Computed values

Calculations on a surface Ir atom (bonded to 9 Ir, and to Cr of the adsorbate; level with the adsorbate-free surface's top heavy atom; one of 2 alike) beside reacted Cr(CO)6 (split into C4CrO4 (on Ir) and 2 × CO (on Ir)) on bare Ir(111) slab (coverage 0.98 per nm²) with r²SCAN on r²SCAN+rVV10 geometries (remark: other products may be lower) yield a ground-state partial charge on Ir from Bader analysis of -0.10 e, a Bader atomic charge q(Ir) in the core-hole final state, hole charge counted of -0.25 e and a range (max − min) of Ir 4f7/2 shifts over like atoms in the initial-state approximation of 0.07 eV.